LaSeO3F (P-1) was studied in PBEsol, where its transverse sound velocity vt of the polycrystalline aggregate equals 1.873 km/s and its Debye temperature from elastic constants equals 233.9 K.

Within EAM (force field), ZrTiAu8 (P4/m, No. 83) is found to have a transverse sound velocity vt of the polycrystalline aggregate of 1.132 km/s and a Debye temperature from elastic constants of 145.9 K.